Simulation summary

MACE-MPA-0 (machine-learned potential) predicts that rhombohedral BaCa2Mg9 (#166) has an elastic stiffness constant C44 of 17.25 GPa and a ν_H of 0.246.
optB88-vdW gives cubic Ti4Nb4Mo4CoCu3 (#215) (remark: doubtful: the smearing may have much effect on the result) a spin polarization near the Fermi level of -0.65 % and a largest single-site spin moment (m_max) of 0.485 Bohr magnetons.
GGA-PBEsol gives tetragonal Ba3Ti2O6 (#139) a lowest zone-center optical phonon frequency (negative if imaginary) of 68.03 cm^-1.
r2SCAN+D3(BJ) predicts that an ultrathin sheet of monoclinic Zr4Se3Te5 (#6) (1 layer) has a cleavage energy of 0.4 J/m².
HSE predicts that the Pt_{Au} defect (site 3 of 3) in orthorhombic Pd2Au5Zn (#55) (1 in 20) has a density of states N(E) averaged over approximately E_F ± 0.4 eV of 0.235 states/eV per atom.
r²SCAN gives trigonal Mg3Zn5S7Se (#156) a unit-cell parameter a of 3.903 Å and a unit cell dimension c of 25.54 Å.
mTASK predicts that ferroelectric RbH2PO4 (#43) has a computed largest energy gap near the Fermi level of 9.378 eV and a computed E_LUMO − E_HOMO of 9.378 eV.
GGA-PBEsol predicts that the Zn_{Ag} defect in trigonal BaCaAg2As2 (#164) (1 in 8) has a substitution energy of 0.4 eV.